First-principles data

We ran PBEsol on BeCu₂TiTe₄ (space group I-4) and found that its cell volume per atom is 25.2 Å3/atom.
We ran BEEF-vdW on V₂Pt₃ (space group I4/mmm) and found that its cell volume per atom is 14.7 Å3/atom.
We ran PBEsol on Nb₄AlC₂ (space group R-3m) and found that its cell volume per atom is 14.2 Å3/atom.
We ran r2SCAN on Ni₈AuInSn₂ (space group P3m1) (at a pressure of 16 GPa) and found that its cell volume per atom is 12.4 Å3/atom.